r²SCAN+U+rVV10 run on dicobalt titanate [Fd-3m] finished: density = 5.10 g/cm³; vs experiment: Co2TiO4 (cubic, Fd-3m): density 5.1 g/cm³ (298 K)
PBE run on TiVO3 [Pnma] finished: net magnetic moment = 0.00 μB/atom
PBE run on Ba4Bi2S [I-42d] finished: density = 5.80 g/cm³, energy above competing phases = 48 meV/atom, cohesive energy = 3.48 eV/atom
r²SCAN+rVV10 run on Cu2Mg7O10 [C2/m] (remark: the magnetic order is undecided) finished: largest atomic moment = 1.01 μB, magnetisation = 0.26 T, lead of parallel spins over the best other order = 0.0 meV per magnetic atom